{"formula": "Ti5Ru6As", "sg": "Immm", "case": "99Ru Mössbauer spectrum", "xc": "r²SCAN", "site-averaged isomer shift δ_IS (rel. to Ru metal) [mm/s]": -0.16}
{"formula": "Zr5MoRu4", "sg": "P4/mmm, no. 123", "case": "99Ru Mössbauer parameters", "xc": "r²SCAN", "site-averaged isomer shift δ_IS (rel. to Ru metal) [mm/s]": -0.05}